Computed values

crystal & symmetry & theory & result \\
\hline
monoclinic BaAl$_4$O$_7$ & C2/c, #15 & Boltzmann equation in r2SCAN & coherence fraction κ$_C$/(κ$_P$ + κ$_C$) at 300 K from r2SCAN BTE calculations 7.83 %; mean relative spectral width of the phonon modes at 300 K from Boltzmann transport theory at the r²SCAN level 1.23 %; orientationally averaged κ$_{lat}$ at 300 K from r2SCAN 7.1 W m⁻¹ K⁻¹ \\
(10$\bar{1}$2) hexagonal LuCo$_3$Be$_2$ surface & P6/mmm, #191 & r²SCAN & surface energy σ 2.48 J m⁻² \\